Computed values

Calculations on Hg at the Zn position in hexagonal Mg3Pt3Zn2 [P63/mcm, hexagonal] (1 in every 8 substituted) with r²SCAN yield a density of states within about 0.4 eV of the Fermi level of 0.323 states/eV per atom.